Calculated properties

alpha-moly disilicide; r2SCAN; per-axis rms displacement of Mo atoms from equilibrium at 0 K 0.028 Å; per-axis rms displacement of Si atoms from equilibrium at 0 K 0.045 Å
FeSi₄P₄ in P1, conduction electrons; HSE06+SOC; maximum power factor divided by relaxation time at 300 K with a Seebeck coefficient magnitude of at least 100 μV/K 9.0 ×10¹⁰ W/(m K² s)
ZnAlSbTe in R3m; r2SCAN+rVV10 (remark: without LO-TO splitting); maximum zone-center phonon frequency (no LO-TO splitting) 324 cm-1
Rb2O2 in Immm, electrons; HSE06+SOC; S (600 K, doping 1e+18 cm⁻³) -600 μV K⁻¹; S (600 K, doping 1e+19 cm⁻³) -402 μV K⁻¹; S (600 K, doping 1e+20 cm⁻³) -211 μV K⁻¹; S (600 K, doping 1e+21 cm⁻³) -60 μV K⁻¹
BaFe₂P₂O₇F₂ in Pmmn, temperature: 300 K; r2SCAN+U; upper cut-off frequency enclosing 50% of the integrated spectral thermal conductivity κ(ω) for 100 nm grains 63 cm-1; upper cut-off frequency enclosing 90% of the integrated spectral thermal conductivity κ(ω) for 100 nm grains 313 cm-1
Heusler SnPd₂Tm; r2SCAN; superconducting transition temperature for μ* = 0.10 without 4f moments 4.7 K; superconducting transition temperature for μ* = 0.16 without 4f moments 3.1 K
spinel MnLu₂Se₄; r2SCAN+rVV10 and PBEsol+U; electronic contribution to the dielectric constant 7.13; ionic permittivity 6.32; refractive index 2.67; n_max − n_min 0.000; reflectance in the transparent region below the gap 0.207; electronic polarizability αe 29.3 Å³ per formula unit
18H-carborundum; r2SCAN (remark: signs depend on the cell's orientation); purely electronic Pockels coefficient r51 0.52 pm/V; purely electronic Pockels coefficient r13 0.54 pm/V; purely electronic Pockels coefficient r33 -0.82 pm/V; purely electronic Pockels coefficient r22 0.00 pm/V
MgSO₄·5H₂O in P1̄, conduction electrons; r2SCAN+SOC; S (900 K, doping 1e+18 cm⁻³) -552 μV K⁻¹; S (900 K, doping 1e+19 cm⁻³) -355 μV K⁻¹; S (900 K, doping 1e+20 cm⁻³) -170 μV K⁻¹
YKSiS₄ in P2₁; r2SCAN (remark: signs depend on the cell's orientation); d34 -7.4 pC/N; d36 1.7 pC/N
melonite (nickel ditelluride); r2SCAN; RMS Fermi speed 0.63 ×10⁶ m/s; logarithmic moment ωln of the Eliashberg function 10 meV; root-mean-square phonon energy ħω_2 weighted by electron–phonon coupling 13 meV; electron-phonon coupling constant λ times mean square phonon energy 81 meV²; phonon energy at which the cumulative electron-phonon coupling λ(ω) reaches half its total 11 meV; phonon cutoff energy 28 meV
beta-thulium pyrosilicate, conduction electrons; HSE06; maximum S²σ/τ at 300 K 2.9 ×10¹⁰ W/(m K² s); maximum S²σ/τ at 600 K 8.0 ×10¹⁰ W/(m K² s); maximum S²σ/τ at 900 K 14 ×10¹⁰ W/(m K² s)